Calculated properties

At the RPBE on r²SCAN geometries level, Zn on W's site in amorphous W36Si14N50 (mean over sites) (remark: not checked against measurements; a learned potential made the glass; only 1 site gave a value; sites were chosen for an easy hop of the host's atom) shows a vacancy binding energy, E_b, with a neighbouring W vacancy (positive if attractive) of 0.21 eV. At the RPBE on r²SCAN geometries level, B on W's site in amorphous W4N (mean over sites) (remark: not checked against measurements; a learned potential made the glass; some hops don't start from their lowest state; sites were chosen for an easy hop of the host's atom) shows a vacancy binding energy, E_b, with a neighbouring W vacancy (positive if attractive) of -0.32 eV, a barrier to jump into a neighbouring W vacancy of 0.66 eV and a difference in vacancy-mediated diffusion activation energy from W self-diffusion, taken as barrier difference less vacancy binding energy of -0.03 eV. At the PBEsol on r²SCAN geometries level, amorphous WSi2 with one W atom replaced by Sb (averaged over sites) (remark: not checked against measurements; a learned potential made the glass; some hops differ from the host atom's; sites were chosen for an easy hop of the host's atom) shows a vacancy binding energy, E_b, with a neighbouring W vacancy (positive if attractive) of 0.90 eV and a difference in vacancy-mediated diffusion activation energy from W self-diffusion, taken as barrier difference less vacancy binding energy of -2.24 eV. According to RPBE on r²SCAN geometries, amorphous WSi2 with one W atom replaced by Mg (averaged over sites) (remark: not checked against measurements; a learned potential made the glass; sites were chosen for an easy hop of the host's atom) has a vacancy binding energy, E_b, with a neighbouring W vacancy (positive if attractive) of 0.33 eV. At the DFT (r2SCAN) level, amorphous WN with one W atom replaced by Pt (averaged over sites) (remark: not checked against measurements; a learned potential made the glass; some hops differ from the host atom's; some hops don't start from their lowest state; only 2 sites gave a value; sites were chosen for an easy hop of the host's atom) shows a vacancy binding energy, E_b, with a neighbouring W vacancy (positive if attractive) of -0.72 eV. According to DFT (r2SCAN), amorphous W2C with one W atom replaced by In (averaged over sites) (remark: not checked against measurements; a learned potential made the glass; only 1 site gave a value; sites were chosen for an easy hop of the host's atom) has a vacancy binding energy, E_b, with a neighbouring W vacancy (positive if attractive) of -0.43 eV, a barrier to jump into a neighbouring W vacancy of 0.72 eV and a difference in vacancy-mediated diffusion activation energy from W self-diffusion, taken as barrier difference less vacancy binding energy of 0.12 eV.